CHGNet 0.3.0 (machine-learned potential) predicts that cubic ZrN has a bulk elastic modulus of 220 GPa. As measured, it has a bulk modulus of 248 GPa. SCAN gives a 2D form of Bi2S3 (isotropic in-plane strain of -2%) a calculated E_gap of 1.74 eV. rVV10 predicts that Al4B4N7P (Pm) has a cell length a of 6.902 Å, a unit-cell edge length b of 2.871 Å, a length of lattice vector c of 9.639 Å, a ρ_calc of 2.535 g cm⁻³, an average distance from each atom to its closest neighbor of 1.600 Å and a cell angle beta (conventional cell) of 106.1 deg. DFT-PBE predicts that eta-carbide Mo6Co6C has a mean atomic volume of 12.3 A^3/atom.